Compound & Symmetry & Theory & Mean electronic dielectric constant ε$_∞$ & n$_{avg}$ (long-wavelength limit, mean over directions) \\
\hline
Cu2Al2SeS3 & C2 & PBEsol & 7.248 & 2.692 \\
CsLiSnS$_2$ & C2/m & PBEsol & 5.405 & 2.325 \\